{"formula": "La2V2C3", "sg": "C2/m", "xc": "WC", "volume [Å³/atom]": 15.7}
{"formula": "In3AlP3As", "sg": "Cm", "case": "+1.2% equibiaxial strain in (010)", "xc": "r2SCAN", "lattice constant a [Å]": 8.373, "lattice constant b [Å]": 8.196, "lattice constant c [Å]": 7.228, "density [g/cm³]": 4.420, "mean distance to the nearest neighbour [Å]": 2.469, "shortest distance from Al to its first shell of neighbours [Å]": 2.392}
{"formula": "PbSnZn2Se4", "sg": "R3m", "xc": "SG4", "density of states within about 0.2 eV of the Fermi level [states/eV per atom]": 0.095}
{"formula": "W6CoPtNi4", "sg": "Amm2", "case": "-4.5% biaxial strain in the (100) plane, other dimensions held", "xc": "r2SCAN", "density of states within about 0.4 eV of the Fermi level [states/eV per atom]": 0.698, "energy relative to the unstrained cell [meV/atom]": 136.5, "mean in-plane stress, positive in tension [GPa]": -40.47}
{"formula": "Ti2Se3Te", "sg": "P-6m2", "case": "ε_[0001] = +1.2%, uniaxial", "xc": "v2-sregTM", "density of states within about 0.4 eV of the Fermi level [states/eV per atom]": 0.607}
{"formula": "ZrAuSn", "sg": "Pnma", "xc": "PBEsol", "density of states within about 0.4 eV of the Fermi level [states/eV per atom]": 0.452}
{"formula": "SnPb2Si13", "sg": "P-42m", "xc": "MACE-MPA-0 (machine-learned potential)", "remark": "without LO-TO splitting", "highest zone-center phonon frequency [cm-1]": 408}
{"formula": "In2AlSe4", "sg": "I-4", "case": "+1.5% equibiaxial strain in (001)", "xc": "PET-OMat-S (machine-learned potential)", "energy relative to the unstrained cell [meV/atom]": 1.192, "mean in-plane stress, positive in tension [GPa]": 0.392}
{"formula": "CI3F3Ge", "sg": "C2/m", "xc": "rVV10", "calculated band gap [eV]": 1.48}
{"formula": "Lu3IrO6", "sg": "R-3", "case": "lattice parameters set to Sc3IrO6 values", "xc": "PBEsol", "calculated smallest direct gap [eV]": 2.359}
{"formula": "MgHgZn2Te4", "sg": "R3m", "xc": "PBE0", "calculated smallest direct gap [eV]": 1.953}
{"formula": "YS", "sg": "P63/mmc", "case": "started as wurtzite", "xc": "r2SCAN", "formation energy [eV/atom]": -2.03}